We ran harmonic transition-state theory on RPBE//rev-vdW-DF2 on RhCl(CO)₂(a) → RhCl(CO)(a) + CO(a) on chlorine-precovered rhodium (211) at 5.6 Cl nm⁻² (slab area 1.07 × 10⁻¹⁴ cm² per cell) (remark: the layer rearranges into a higher form than its reference, and a lower one may exist; any barrier to entering the layer is left out; may be too fast, as any rise to the separated fragments isn't counted) and found that its log10(reaction probability per collision from the gas) at 300 °C, site blocking by the layer ignored is -2.9.